DFT results

Task: estimate the DFT-HSE06 result for tetragonal Ba$_2$Rh (001) [P4$_2$/mnm, #136] (11.4 Å thick) (remark: doubtful: it includes the strain energy of another functional's geometry).
Answer: surface energy γ 0.5 J/m2

Task: estimate the MS-PBEl result for tetragonal MgWRh$_2$ (110) [P4/mmm, #123] (10.1 Å thick) (remark: doubtful: it includes the strain energy of another functional's geometry).
Answer: surface energy γ 2.1 J/m2

Task: estimate the DFT-HSE06 result for monoclinic PtAg$_3$ (010) [C2/m, #12] (4.2 Å thick) (remark: doubtful: it includes the strain energy of another functional's geometry).
Answer: surface energy γ 1.2 J/m2

Q: What does DFT-HSE06 give for rhombohedral Ca$_4$S$_3$ (10$\bar{1}$1) [R$\bar{3}$m, #166] (10.2 Å thick) (remark: doubtful: it includes the strain energy of another functional's geometry)?
A: The surface energy γ is 1.0 J/m2.

Q: What does LDA+SOC give for cubic VMn$_2$Ga (110) [Fm$\bar{3}$m, #225] (4.1 Å thick) (remark: doubtful: it includes the strain energy of another functional's geometry)?
A: The surface energy γ is 2.5 J/m2.

Task: estimate the PET-OMat-S (machine-learned potential) result for monoclinic Nb$_2$NiGe$_2$ (001) [C2/m, #12] (8.2 Å thick).
Answer: surface energy γ 1.7 J/m2

Q: What does DFT-PBEsol give for tetragonal YScAs (100) [P4/nmm, #129] (12.2 Å thick)?
A: The surface energy γ is 1.3 J/m2.

Task: estimate the SevenNet-0 (machine-learned potential) result for monoclinic CeCoC$_2$ (010) [Cc, #9] (5.2 Å thick).
Answer: surface energy γ 1.3 J/m2

Q: What does PET-OMat-S (machine-learned potential) give for rhombohedral Y$_2$Pd$_4$Sn (10$\bar{1}$1) [R$\bar{3}$m, #166] (3.9 Å thick)?
A: The surface energy γ is 1.2 J/m2.

Q: What does HSEsol give for monoclinic ZnGa$_4$Al$_5$ (110) [P2/m, #10] (4.1 Å thick) (remark: doubtful: it includes the strain energy of another functional's geometry)?
A: The surface energy γ is 0.8 J/m2.

Q: What does DFT-r2SCAN give for monoclinic La$_2$PtSi$_2$ (010) [C2/m, #12] (6.4 Å thick) (remark: doubtful: it includes the strain energy of another functional's geometry)?
A: The surface energy γ is 1.4 J/m2.

Q: What does PET-OMAD-S (machine-learned potential) give for tetragonal HfTi$_2$Al$_4$ (101) [I4/mmm, #139] (12.4 Å thick)?
A: The surface energy γ is 1.8 J/m2.